Na2MnI5Br (I4mm); PBEsol+DMFT; largest persistent d-electron local moment in the paramagnet 3.729 Bohr magnetons; largest instantaneous d-shell moment m_inst 3.900 Bohr magnetons
Sr4Te3 (R-3m), [11-20] axis strained uniaxially by -2%; GGA-PBEsol; strain energy 1.811 meV/atom; uniaxial stress (+ tensile, − compressive) -0.740 GPa